DFT-HSE06 predicts that V_O+2H near the interface of a-SiO$_2$ on a-InGaZnO$_4$ (model 2) (0.5 Å from interface 1 on the amorphous InGaZnO$_4$ side) (remark: one site in one model; includes a wider rearrangement of the stack; a lower structure may be missing; the passivant doesn't stay bonded at the defect; binding against interstitial H probably comes from the glass's unlike sites, not an attraction; a nearby site is lower; a lower state of another sort isn't counted; an unsure charge correction; not checked against measurements) has a binding energy of 2 H atoms relative to separate interstitials 5.0 Å into amorphous SiO$_2$ (positive if bound), Fermi level in the middle of the amorphous InGaZnO$_4$ band gap of 1.16 eV.